## O-adsorbed Cu(100) (θ = 23.7 O/nm², initially adsorbate-free surface), reaction 1/2 O2(g) → O(surface), 1.01 nm² surface cell
r2SCAN+rVV10 results
remark: this method missed its lab check; a rebuilt layer, which a real surface needn't reach; its electronic state is in doubt; r2SCAN+rVV10's magnetism here may be an artefact
average reaction energy from zero to this coverage: -1.52 eV
mean reaction energy between 15.8 nm⁻² and this coverage: -1.37 eV

## Si0.5Ge0.5(100), with OH on each dimer's Si and H on its Ge, on alternate sides of the row, after replacing 3.3 OH per nm² by F, reaction OH(surface) + 1/2 F2(g) → F(surface) + 1/2 O2(g) + 1/2 H2(g), 1.23 nm² surface cell
HSE06//r2SCAN+rVV10 results
remark: r2SCAN+rVV10 missed its lab check on metals; one random arrangement of the alloy
average reaction energy from zero to this coverage: -0.70 eV

## α-quartz SiO2(0001) with 9.7 OH per nm² before adsorption, all in geminal Si(OH)2 pairs, after taking up 5.6 HF per nm², reaction HF(g) → HF(surface, split or whole), 1.44 nm² surface cell
(RPA+rSE)@PBEsol//r2SCAN+rVV10 results
remark: not checked against measurements
average reaction energy from zero to this coverage: -0.71 eV

## initially bare Al(100), after adsorbing 9.4 Cl per nm², reaction HCl(g) → Cl(surface) + 1/2 H2(g), 1.27 nm² cell
r2SCAN+rVV10 results
remark: this method missed its lab check; a rebuilt layer, which a real surface needn't reach
average reaction energy from zero to this coverage: -1.44 eV

## rearranged form of bare monoclinic HfO2(001), after replacing 5.7 O per nm² by S, reaction O(surface) + 1/2 S2(g) → S(surface) + 1/2 O2(g), 1.05 nm² surface cell
RPBE//r2SCAN+rVV10 results
remark: not checked against measurements; a rebuilt layer, which a real surface needn't reach
average reaction energy from zero to this coverage: 1.70 eV

## initially bare bixbyite In2O3(111) surface after replacement of 1.7 O/nm² with F (2 F per O replaced), reaction O(surface) + F2(g) → 2 F(surface) + 1/2 O2(g), 1.78 nm² surface cell
rev-vdW-DF2//r2SCAN+rVV10 results
remark: not checked against measurements
average reaction energy from zero to this coverage: -4.92 eV

## monolayer MoS2, after adsorbing 0.7 O per nm², reaction O(g) → O(surface), 1.40 nm² cell
RPBE//r2SCAN+rVV10 results
remark: not checked against measurements
average reaction energy from zero to this coverage: -3.16 eV

## initially clean diamond(100)-(2×1) with symmetric dimers after adsorption of 7.9 O atoms per nm², reaction H2O(g) → O(surface) + H2(g), 1.01 nm² surface cell
r2SCAN+rVV10 results
remark: this method missed its lab check on metals; a rebuilt layer, which a real surface needn't reach; r2SCAN+rVV10's magnetism here may be an artefact
average reaction energy from zero to this coverage: -0.39 eV

## RuAl (110) surface, bare before adsorption, with 1.0 × 10¹⁴ O atoms/cm² adsorbed, reaction 1/2 O2(g) → O(surface), 1.00 nm² surface cell
RPBE//r2SCAN+rVV10 results
remark: r2SCAN+rVV10 missed its lab check; r2SCAN+rVV10's magnetism here may be an artefact
average reaction energy from zero to this coverage: -2.59 eV

## NH2/NH-terminated a-Si3N4 after NH2 → Br exchange at 0.9 sites/nm² (rearranged structure), reaction NH2(surface) + 1/2 Br2(g) → Br(surface) + 1/2 N2(g) + H2(g), 1.16 nm² surface cell
RPBE//r2SCAN+rVV10 results
remark: not checked against measurements; its edge-sharing tetrahedra may be unusually reactive; one patch of a glass that a learned potential made
average reaction energy from zero to this coverage: -0.13 eV

## H-adsorbed Mo(110) (θ = 28.6 H/nm², initially adsorbate-free surface), reaction H(g) → H(surface), 0.84 nm² surface cell
r2SCAN+rVV10 results
remark: this method missed its lab check; a rebuilt layer, which a real surface needn't reach
average reaction energy from zero to this coverage: -2.69 eV

## initially bare Pt(111), after adsorbing 5.0 Cl per nm², reaction Cl(g) → Cl(surface), 0.80 nm² cell
RPBE//r2SCAN+rVV10 results
remark: r2SCAN+rVV10 missed its lab check; r2SCAN+rVV10's magnetism here may be an artefact
average reaction energy from zero to this coverage: -2.15 eV

## initially bare amorphous InGaZnO4, after adsorbing 7.7 HCl per nm², reaction HCl(g) → HCl(surface, split or whole), 1.16 nm² cell
r2SCAN+rVV10 results
remark: not checked against measurements; a rebuilt layer, which a real surface needn't reach; one patch of a glass that a learned potential made
average reaction energy from zero to this coverage: -1.76 eV
mean reaction energy between 6.0 nm⁻² and this coverage: -1.08 eV

## cubic TaN(100) + 7.8 Cl/nm² (adsorbed on the bare surface), reaction HCl(g) → Cl(surface) + 1/2 H2(g), 0.77 nm² surface cell
rev-vdW-DF2//r2SCAN+rVV10 results
remark: not checked against measurements; r2SCAN+rVV10's magnetism here may be an artefact; the starting surface has a lower form
average reaction energy from zero to this coverage: -1.68 eV

## HBr-covered MgO(100) (0.7 HBr/nm², initially bare), reaction HBr(g) → HBr(surface, split or whole), 1.41 nm² surface cell
RPBE//r2SCAN+rVV10 results
remark: not checked against measurements
average reaction energy from zero to this coverage: -0.92 eV

## anatase TiO2(001) with 4.7 terminal OH nm⁻², after F substitution of 0.8 OH nm⁻², reaction OH(surface) + HF(g) → F(surface) + H2O(g), 1.28 nm² surface cell
rev-vdW-DF2//r2SCAN+rVV10 results
remark: not checked against measurements
average reaction energy from zero to this coverage: -0.43 eV

## Ir(111), with a quarter layer of O in fcc hollows (2×2), after adsorbing 15.7 Cl per nm², reaction 1/2 Cl2(g) → Cl(surface), 1.02 nm² surface cell
r2SCAN+rVV10 results
remark: this method missed its lab check; a rebuilt layer, which a real surface needn't reach
average reaction energy from zero to this coverage: -0.96 eV
mean reaction energy between 11.8 nm⁻² and this coverage: -0.44 eV

## S-adsorbed Ni(100) (θ = 1.0 S/nm², initially adsorbate-free surface), reaction S(g) → S(surface), 0.96 nm² surface cell
r2SCAN+rVV10 results
remark: this method missed its lab check
average reaction energy from zero to this coverage: -6.19 eV

## AlN (10-10) surface, bare before adsorption, with 19.4 × 10¹⁴ H atoms/cm² adsorbed, reaction H(g) → H(surface), 0.93 nm² surface cell
RPBE//r2SCAN+rVV10 results
remark: not checked against measurements; a rebuilt layer, which a real surface needn't reach
average reaction energy from zero to this coverage: -2.56 eV

## restructured clean β-Ga2O3(010) after a surface hydrogen uptake of 14.6 atoms nm⁻², reaction H(g) → H(surface), 1.37 nm² surface cell
HSE06//r2SCAN+rVV10 results
remark: not checked against measurements; a rebuilt layer, which a real surface needn't reach
average reaction energy from zero to this coverage: -2.65 eV

## initially clean Si(100)-p(2×2) with buckled dimers after adsorption of 13.5 Br atoms per nm², reaction Br(g) → Br(surface), 1.18 nm² surface cell
HSE06//r2SCAN+rVV10 results
remark: r2SCAN+rVV10 missed its lab check on metals; a rebuilt layer, which a real surface needn't reach
average reaction energy from zero to this coverage: -2.64 eV

## TiN(111), with a full layer of O in the places of the next N, after adsorbing 3.2 Cl per nm², reaction 1/2 Cl2(g) → Cl(surface), 0.93 nm² surface cell
r2SCAN+rVV10 results
remark: not checked against measurements; a rebuilt layer, which a real surface needn't reach
average reaction energy from zero to this coverage: -2.17 eV

## initially bare bixbyite Y2O3(111), after adsorbing 0.5 HCl per nm², reaction HCl(g) → HCl(surface, split or whole), 1.94 nm² cell
RPBE//r2SCAN+rVV10 results
remark: not checked against measurements
average reaction energy from zero to this coverage: -2.70 eV

## InP (110) surface, bare before adsorption, with 20.4 × 10¹⁴ F atoms/cm² adsorbed, reaction HF(g) → F(surface) + 1/2 H2(g), 1.47 nm² surface cell
rev-vdW-DF2//r2SCAN+rVV10 results
remark: r2SCAN+rVV10 missed its lab check on metals; a rebuilt layer, which a real surface needn't reach
average reaction energy from zero to this coverage: -0.55 eV

## NiAl (110) surface, bare before adsorption, with 8.7 × 10¹⁴ F atoms/cm² adsorbed, reaction HF(g) → F(surface) + 1/2 H2(g), 0.92 nm² surface cell
rev-vdW-DF2//r2SCAN+rVV10 results
remark: r2SCAN+rVV10 missed its lab check; a rebuilt layer, which a real surface needn't reach
average reaction energy from zero to this coverage: -1.47 eV

## SnO2(110) (rutile, initially clean) following 1:2 O-to-Cl exchange of 3.1 O/nm², reaction O(surface) + Cl2(g) → 2 Cl(surface) + 1/2 O2(g), 1.29 nm² surface cell
HSE06//r2SCAN+rVV10 results
remark: not checked against measurements; sensitive to the slab's thickness
average reaction energy from zero to this coverage: -1.09 eV

## GaN (0001) face bearing H2O on one in four first-layer Ga atoms and OH on all the others, once Cl has displaced 1.0 OH/nm², reaction OH(surface) + 1/2 Cl2(g) → Cl(surface) + 1/2 O2(g) + 1/2 H2(g), 1.05 nm² surface cell
r2SCAN+rVV10 results
remark: not checked against measurements; the polar slab has an unscreened field; the starting surface has a lower form
average reaction energy from zero to this coverage: 0.87 eV

## H-adsorbed W(110) (θ = 4.7 H/nm², initially adsorbate-free surface), reaction 1/2 H2(g) → H(surface), 0.85 nm² surface cell
r2SCAN+rVV10 results
remark: this method missed its lab check
average reaction energy from zero to this coverage: -0.87 eV
mean reaction energy between 3.5 nm⁻² and this coverage: -0.84 eV

## initially bare monoclinic ZrO2(-111), after replacing 0.8 O per nm² by S, reaction O(surface) + H2S(g) → S(surface) + H2O(g), 1.33 nm² cell
RPBE//r2SCAN+rVV10 results
remark: not checked against measurements
average reaction energy from zero to this coverage: -0.28 eV